First-principles data

Calculations on a Si3≡Si• dangling bond near the Al2O3/Si(001) interface (0.9 Å into the Si from interface 1, the upper (001) face of Si against Al2O3, total charge -1, reaction: Si-H + H in a bond of the channel → bare Si + H2) with HISS (remark: one path at one site in one model; the atom ends bonded to another, not bare; the bonds that change differ from those named; the products have a lower arrangement; the same calculation in HSE06 missed its lab check) yield a reverse barrier of 1.29 eV and a ΔE = E_final − E_initial of 1.03 eV.

Calculations on scission of surface-bound SiCl3CH3 into surface-bound CH3 and SiCl3 on the Co/Si termination of CoSi2(110) with rev-vdW-DF2 (remark: this method missed its lab check; a lower path, on which other bonds change too, may exist) yield an activation energy (E_a) relative to the adsorbed reactant state of 1.63 eV and an E_a,app (from the gas-phase reactant) of 1.15 eV.

Calculations on vacancy-mediated migration of Ca in orthorhombic NiSi [Pnma] (at a Si lattice site with a paired Si vacancy, cell axes ordered b < a < c) with PBEsol on r2SCAN geometries (remark: not checked against measurements; an upper bound; activation energies built on it missed their lab check) yield an E_m along [010] of 1.53 eV, an upper limit on the migration energy for diffusion in all three dimensions of 1.82 eV and a highest saddle-point energy for solute jumps, relative to the most stable solute–vacancy pair of 1.37 eV.

With rev-vdW-DF2, we obtain for gaseous Zn4(OCH2tBu)4(Et)4 in the saturated vapor over solid Zn4(OCH2tBu)4(Et)4 (molecular crystal, space group P42/n, 2 formula units per primitive cell) (remark: this method missed its lab check on differences between like compounds; melting and decomposition are ignored; this method overstates metal-organics' vapor pressures, on average over tenfold; a very soft mode may overstate the entropy and pressure; this functional's sublimation energies depend on the pseudopotentials) a mole fraction at the temperature giving a vapor pressure of 1 Torr of 0.0058.

With DFT-r2SCAN, we obtain for Ta at the Σ13 (510)[001] symmetric tilt grain boundary in fcc Cu (one solute atom per 0.98 nm²) (remark: only its sign was checked against measurements) a solute-induced change in the work of separation per solute atom in the Rice-Wang model, solute staying where cleavage leaves it (negative = embrittling) of 1.74 eV and a change in the Griffith work of interfacial separation due to the solute (solute left at the site where cleavage finds it) of 0.29 J/m².

With r2SCAN+rVV10//rev-vdW-DF2, we obtain for the cleavage of one H atom from adsorbed CH3C(O)CHC(CH2)O to form CH2C(O)CHC(CH2)O* and H* on the Sc/Si termination of ScSi(010) (axes chosen so that c < a < b) (remark: the same calculation in rev-vdW-DF2 missed its lab check) an activation energy (E_a) relative to the adsorbed reactant state of 0.84 eV.

Calculations on adsorbed C atom on O-precovered Rh(211), O precoverage 16.9 × 10¹⁴ cm⁻² (in-plane cell area 1.07 nm²) with rev-vdW-DF2 (remark: the surface itself rearranges; the layer has a lower arrangement that the search missed; may include a further rebuilding of the surface; the layer is metastable) yield a q_ads (Bader) of -0.42 e, an adsorbate-induced work function change of 0.13 eV and a highest adsorbate normal-mode frequency (harmonic approximation) of 745 1/cm.

Calculations on the etch step (*Ge)SiH3 + *Ge-H → *Ge + *Ge + SiH4(g) (SiH4 leaving, with a neighbour's H; once the site has reacted with 2 H2) on (2×1)-reconstructed Si0.5Ge0.5(100) surface with each dimer atom terminated by one hydrogen atom (Si center with bond distances of 1.48, 1.48 and 1.49 Å to H and 2.39 Å to Ge before reaction, 2.39 Å bond cleaved, 1.22 nm² simulation cell) with HSE06-D3(BJ)//r2SCAN+rVV10 with a ωB97M-V cluster correction (remark: r2SCAN+rVV10 missed its lab check on desorption; may include the relief of strain in an etched pit; one random arrangement of the alloy) yield a ΔE for the reaction giving separated products of 1.43 eV and a desorption energy of the gas-phase product of 0.34 eV.

With r2SCAN+rVV10, we obtain for an antiparallel bilayer of MgBr2 on HfSe2 with its upper layer shifted 7/12 of the cell's long diagonal from AbC CbA stacking (upper-case anion and lower-case cation sites, lettered from below, strained to a common lattice, AbC AcB located at 1/3) (remark: not checked against measurements) a relative stacking energy (AbC AcB set to zero) of 11.86 meV per unit cell, a perpendicular distance between facing atomic planes of neighbouring layers of 3.344 angstrom and a dipole potential step (upper vacuum relative to lower vacuum) of 79.9 mV.

With r2SCAN with semicore states, we obtain for an O atom (bonded to 2 In and 1 Ga at 1.85 to 2.14 Å) in amorphous InGaO_x (In/Ga = 3/1) (defect-free, melt-quenched sample 5) (remark: such values missed their lab check; a learned potential made the glass) a ¹⁷O quadrupolar coupling constant C_Q of 5.57 MHz.

With HSE06 ΔSCF, we obtain for an O atom (bonded to 1 Ga at 1.97 Å and 2 Hf at 2.09 to 2.16 Å; 2.5 Å from the defect's centre; 0.6 Å into the amorphous HfO2 from the interface) at an O vacancy (charge 0; 0.5 Å into the amorphous In3GaZn2O8 from the interface) in a stack of amorphous HfO2 on amorphous In3GaZn2O8 (remark: atoms' shifts narrowly missed their lab check; one small model of the interface) an E_B(O 1s, with defect) − E_B(O 1s, same atom without defect) of -0.21 eV.

With PBEsol ΔSCF on r2SCAN geometries, we obtain for a pair made of a B substitutional on Si and a S substitutional on C in 4H-SiC (4H polytype, charge +1, on the Si site with 4 C at 1.88 to 1.89 Å and the C site with 4 Si at 1.88 to 1.90 Å, atom: B with 3 C at 1.69 Å and 1 S at 2.07 Å, part of the defect) (remark: such values missed their lab check, which had only other elements) a B 1s binding energy minus that of boron substituting for silicon in charge state -1 of 1.35 eV.